Computed values

amorphous In-Ga oxide (In:Ga = 1:5), Ga atom (bonded to 4 O; 3.43 Å from the defect) at interstitial H (charge -1; as a hydroxyl; nearest metals Ga at 2.4 Å, Ga at 2.5 Å, Ga at 2.5 Å, Ga at 2.7 Å and Ga at 2.8 Å) by HSE06 on r2SCAN geometries (remark: such values missed their lab check; a learned potential made the glass; metals trap two of the electrons, and in HSE06 such forms are almost never as stable as charge +1; the sign means little, as η is near 1) => C_Q (e²qQ/h) of ⁷¹Ga 8.0 MHz
one Se atom on a free-standing trigonal-prismatic (1H) WS2 monolayer with one missing S in each face at the closest possible spacing by rev-vdW-DF2 on r2SCAN+rVV10 geometries (remark: r2SCAN+rVV10 missed the one such barrier measured; bonds of the sheet break open; assumes that the spin changes freely; partly strain, at r2SCAN+rVV10's lattice constant) => energy barrier from its landing spot through the sheet to the opposite side 4.52 eV
first transition state in the aqueous cleavage of the Si-N bond of Si(NH2)F2-NHSiH3 (a cluster model of silicon nitride) by HO2⁻ (keeping its O-O bond), 3 further explicit waters, etchant at 1 mol/L, associative path; at this point: Si-O forms by ωB97M-V/SMD//B3LYP-D4 => Wiberg index of the scissile Si–N bond to the leaving group 0.79, IAO partial charge of the central Si 1.93 e, charge of the departing N atom in the intrinsic atomic orbital basis -1.21 e, Wiberg bond index of the forming Si–O bond 0.07
N vacancy near the interface of SiO2 on Si3N4 (model 2), 2.2 Å into the amorphous Si3N4 from interface 2, at a site bonded to 3 Si by hybrid DFT (HSE06) (remark: one site in one model; not converged with the cell's size; this method missed its lab check) => effective U for charge state +2 -2.11 eV, effective U for charge state +1 2.73 eV
the reaction Cu(P(CH3)3)(Cp)* → Cu(P(CH3)3)* + (Cp)* on Al-terminated θ-CuAl2(001) precovered with 21.9 Cu per nm², 1.83 nm² cell by harmonic transition-state theory on r2SCAN+rVV10//rev-vdW-DF2 (remark: the same calculation in rev-vdW-DF2 missed its lab check on clean surfaces' barriers; an adsorbate's ring lies on the surface, and has nearly left its metal; it may split as it lands; the layer has a lower arrangement that the search missed; the saddle has no imaginary mode on a rigid slab; the layer is metastable; may be too fast, as any rise to the separated fragments isn't counted) => log10 of the forward rate coefficient in s⁻¹ at 200 °C 12.3, log10 of the forward rate coefficient in s⁻¹ at 300 °C 12.4, log10 of the forward rate coefficient in s⁻¹ at 400 °C 12.4
Al(C2H5)3* on Al/Rh-terminated RhAl(110) precovered with 5.9 Cl*/nm², 1.01 nm² cell by r2SCAN+rVV10//rev-vdW-DF2 (remark: the same calculation in rev-vdW-DF2 missed its lab check on clean surfaces; the layer rearranges into a higher form than its reference, and a lower one may exist; it may split as it lands) => adsorption energy (negative values indicate binding) -1.22 eV
reaction Ir(MeCp)(chd)* → Ir(cyclo[C(CH2)CHCHCHCH])(chd)* + H* on Ir(211) precovered with 7.7 O per nm², 1.82 nm² cell, chd: 1,3-cyclohexadiene by r2SCAN+rVV10//rev-vdW-DF2 (remark: the same calculation in rev-vdW-DF2 missed its lab check on clean surfaces' barriers) => transition-state energy relative to the gas-phase reactant -2.14 eV
a Si vacancy near the interface of SiO2 on relaxed Si0.5Ge0.5(001), 8.9 Å into the Si0.5Ge0.5 from interface 2, at a site bonded to 2 Ge + 2 Si by DFT (r2SCAN) (remark: one site in one model; one charge is only metastable; a nearby site is lower; a lower state of another sort isn't counted; the same calculation in HSE06 missed its lab check) => thermodynamic charge transition level ε(-2/-3) referenced to the Si0.5Ge0.5 valence band maximum 0.80 eV, thermodynamic charge transition level ε(-3/-4) referenced to the Si0.5Ge0.5 valence band maximum 0.82 eV
amorphous InZnO_x (In/Zn = 1/2), Zn atom (bonded to 4 O at 1.95 to 2.02 Å), defect-free, quenched sample 5 by LAK on r2SCAN geometries (remark: such values missed their lab check; a learned potential made the glass) => ⁶⁷Zn NMR quadrupolar coupling parameter C_Q -11.9 MHz
GaAlAs2 (P-4m2) with Te on 6.25% of the As sites (1.4×10²¹ cm⁻³), ordered alloy, periodic array of neutral dopants, at the undoped r2SCAN lattice, no spin-orbit coupling by TASK on r2SCAN geometries (remark: not checked against measurements) => rigid-band Fermi level above the CBM of the pristine host at the same electron density 0.586 eV, rigid-band density of states at the Fermi level of the undoped host at the same electron concentration 6.9e+21 per eV per cm³
product complex for the gas-phase protonolysis reaction WH(O)F3 + H2 → WH2(O)F2 + HF, singlet by ωB97X-D3(BJ) => H–F distance (bond formed in the reaction) 0.94 Å, MBO(H–F) for the bond formed during the reaction 0.93
the gas-phase ligand exchange NbF5 + Ga(CH3)3 → Nb(CH3)F4 + Ga(CH3)2F by ωB97X-D3(BJ) => distance between the newly bonded Nb and C atoms in the first product 2.12 Å, first-product Mayer bond order for the newly created Nb–C bond 1.11, charge on Nb in the first product from Hirshfeld population analysis 1.06 e, length of the new gallium–fluorine bond in the second reaction product 1.78 Å, second-product Mayer bond order for the newly created Ga–F bond 0.93, Hirshfeld partial charge q(Ga) in the second product 0.59 e
amorphous InGaZnO_x (In/Ga/Zn molar ratio 1/1/2), O atom (bonded to 2 In and 2 Zn; 2.61 Å from the defect) at an O vacancy (charge +2; the missing O was bonded to 4 In; nearest metals In at 2.3 Å, In at 2.4 Å, In at 2.4 Å, Zn at 2.8 Å and In at 3.3 Å) by LAK on r2SCAN geometries (remark: such values missed their lab check; a learned potential made the glass; includes a lasting rearrangement of the glass) => NQCC C_Q for ¹⁷O 2.64 MHz
wurtzite GaN [P63mc], Ru_Ga, charge 0, spin 1/2, about Cs symmetry by PBEsol on HSE06 geometries => total spin population on the Ga atoms 0.11 electrons, total spin population on the N atoms 0.29 electrons, total spin population on the Ru atoms 0.60 electrons
interstitial H near the interface of Al2O3 on cation-terminated In0.5Ga0.5As(001), 4.4 Å into the amorphous Al2O3 from interface 1, the upper cation-terminated (001) face of In0.5Ga0.5As against Al2O3, bonded to 1 O at charge +1, bonded to 1 Al at charge -1 by hybrid DFT (HSE06) (remark: one site in one model) => net spin magnetic moment in charge state 0 1 μ_B, intrinsic atomic orbital charge, H atom, q = 0 0.05 e, maximum Hirshfeld spin moment on a single atom (H), charge state 0 0.75 μ_B
hydrogen-terminated silicon (110) with one Si-H bond per top-layer atom, etch step (*Si)Si(OH)3 + HF(g) → *SiH + SiF(OH)3(g) (HF breaking the last Si-Si back bond; once the site has reacted with 2 H2O), 1.25 nm² cell by r2SCAN+rVV10 (remark: not checked against measurements) => adsorption energy E_ads before reaction (negative = exothermic) -0.51 eV
amorphous In-Ga-Zn oxide (In:Ga:Zn = 1:3:2), Ga atom (bonded to 4 O; 3.61 Å from the defect) at an O vacancy (charge 0; the missing O was bonded to 1 In, 1 Ga and 2 Zn; nearest metals In at 1.5 Å, Zn at 1.8 Å, Ga at 2.0 Å, Zn at 2.5 Å and Ga at 3.6 Å) by DFT (r2SCAN) (remark: not checked against measurements; a learned potential made the glass; with the core hole its sign may differ) => Ga 1s binding energy shift without final-state effects, relative to the Ga average in the defect-free film 0.15 eV, initial-state contribution to the Ga 1s binding energy shift, referenced to the same atom with no defect present 0.05 eV
cubic ordered In0.25Al0.75P [P-43m], Cr_In, an ordered alloy by hybrid DFT (HSE06) (remark: less sure for a partly filled d or f shell; a charge may not be stable; the host's gap may be too narrow; this method missed its lab check) => double acceptor level (2−/−) above E_v 2.29 eV, double acceptor level (2−/−) below E_c 0.11 eV
B diffusion along the coincidence interface of Rh(111) with N-terminated WC-type TaN(0001), matched at 16:13 surface cells, rotated by 13.9°, TaN strained by 1.5% and 1.5% by RPBE (remark: the same calculation in r2SCAN missed its lab check; an idealized interface) => activation energy Q for diffusion parallel to [-101], incl. any defect formation 1.54 eV, activation energy Q for diffusion parallel to [1-21], incl. any defect formation 1.54 eV, activation energy in the easiest direction minus the bulk value -0.50 eV, activation energy in the easiest direction minus the bulk value, plus the segregation energy -0.80 eV
the sublimation Er2(OtBu)2(C5H5)4(s) → Er2(OtBu)2(C5H5)4(g), molecular crystal, space group P21/c, 2 formula units per primitive cell by rev-vdW-DF2 (remark: this method missed its lab check on differences between like compounds) => ZPE correction to the sublimation energy -2.2 kJ/mol
bare InP(110) slab, recoil ejection of In from the surface, kick along the outward normal to the In atom, which has 3 In-P bonds to the surface and lies 0.64 Å below the highest atom, 1.47 nm² cell at 0 K by r2SCAN molecular dynamics (remark: not checked against measurements) => outward E_kin of In after escape (estimate for 6.812 eV recoil) 0.18 eV, outward E_kin of In after escape (estimate for 7.267 eV recoil) 0.59 eV, outward E_kin of In after escape (estimate for 8.609 eV recoil) 1.85 eV
orthorhombic HfO2 [Pca21], In_Hf, charge -2, spin 1/2, about C1 symmetry, nucleus: O with 2 Hf at 2.03 Å and 1 In at 2.15 Å, 2.15 Å from the atom with the most spin by r2SCAN on HSE06 geometries (remark: this charge is never the stable one; the electron may be partly the host's own) => ¹⁷O nuclear quadrupole coupling e²Qq/h 1.74 MHz, N↑ − N↓ in the atom's Voronoi cell 0.065 electrons
bare Cu(111), N atom (in a molecule with no bond to the surface; bonded to H and 2 C) of intact adsorbed pyrrole, coverage 1.14 per nm² by r2SCAN ΔSCF on r2SCAN+rVV10 geometries (remark: its lab check passed, but had no case like this; a charge-transfer final state, so the main line may lie higher) => E_B(N 1s) (E_F = 0, calibrated to one experimental line) 400.51 eV
Ce-doped MgZnO2 (Pmc2₁), 6.25% Ce_Zn, 1.3×10²¹ cm⁻³, ordered alloy, periodic array of neutral dopants, at the undoped r2SCAN lattice, no spin-orbit coupling by HSE06 on r2SCAN geometries (remark: not checked against measurements) => electron–dopant scattering potential (rms matrix element × cell volume) for states 0.74 Å⁻¹ apart and 1.26 eV from the band edge 24 eV Å³
aqueous cleavage of the Si-Si bond of SiH(OH)-Si on an edge of a ten-atom cage cut from silicon and capped with H, as on a (100) face (a cluster model of silicon) by acid hydrolysis with H3O⁺, 3 further explicit waters, etchant at 1 mol/L, direct path with no adduct by ωB97M-V/C-PCM//B3LYP-D4 (remark: this method missed its lab check; probably too high, as the hydronium must stay beside the bond) => Gibbs free energy barrier at 25 °C (largest rise from the reactants or any preceding minimum) 156.5 kJ/mol, per-bond log10 TST rate (rate in s⁻¹) for 1 M etchant at T = 25 °C -14.6
gaseous Ni(Me-amd)2⁺, cation of: bis(N,N'-dimethylacetamidinato)nickel by ωB97M-V//ωB97X-D3(BJ) => GS spin multiplicity 2
monoclinic ZrO2(-111) hydroxylated to 4.5 bridged OH groups/nm², surface Zr atom (bonded to 6 O; 1.8 Å below the adsorbate-free surface's top heavy atom) beside intact adsorbed GaEt3, coverage 0.75 per nm² by PBEsol ΔSCF on r2SCAN+rVV10 geometries (remark: its lab check passed, but had no case like this; its calibration, in a metal, may not carry over; a bond of the surface opens; less sure for a transition metal in a compound) => Zr 3d5/2 binding energy (referenced to the vacuum level of the adsorbate-free surface, calibrated to one measured line) 185.78 eV
reaction ZrCp2Cl2* + H* → ZrCpCl2* + CpH* on Si-terminated ZrSi2(021) (axes c < a < b) by optB88-vdW//rev-vdW-DF2 (remark: this method puts whole depositions too far uphill) => Δ_rE for separately adsorbed species -0.73 eV
amorphous InGaO_x (In/Ga = 3/1), In atom (bonded to 6 O; 3.39 Å from the defect) at an O vacancy holding two H (charge 0; as two H on metals; the missing O was bonded to 3 In and 1 Ga; nearest metals Ga at 2.1 Å, In at 2.2 Å, In at 2.2 Å, In at 2.3 Å and In at 3.6 Å) by HSE06 on r2SCAN geometries (remark: such values missed their lab check, which had only other elements; a learned potential made the glass) => QCC C_Q for In-115 254 MHz
shorted FeCAP made of (001)-oriented Pca21 Hf0.5Zr0.5O2 and (111)-oriented, titanium-terminated TiN electrodes, 8 cation planes thick, ordered alloy, rock-salt TiN strained to fit the film, abrupt single-domain model, polarization counted from cubic fluorite, with Al in place of the metal of the electrode's first plane at its top interface, polarized toward the top interface by r2SCAN+rVV10 (remark: not checked against measurements; the film became distorted at an interface) => out-of-plane E-field in the film (negative if depolarizing) -4.1 MV/cm
monoclinic As2Se3 [P21/c], W on As's site, on the 4e site with 3 Se neighbours at a mean 2.43 Å by r2SCAN+rVV10 (remark: a lower state may be missing; the spin is unsure) => unpaired electron number in the q = +3 state 0.0, unpaired electron number in the q = +2 state 1, unpaired electron number in the q = 0 state 1, unpaired electron number in the q = -3 state 0.0, local magnetic moment on the W atom in charge state +2, within its PAW sphere 0.73 μ_B, local magnetic moment on the W atom in charge state 0, within its PAW sphere 0.78 μ_B
ZrN [Fm-3m], Mg migration by the vacancy mechanism, on Zr's site, paired with a vacancy of Zr by PBEsol on r2SCAN geometries (remark: the same calculation in r2SCAN missed its lab check) => extrinsic diffusion activation energy (fixed vacancy concentration) 4.22 eV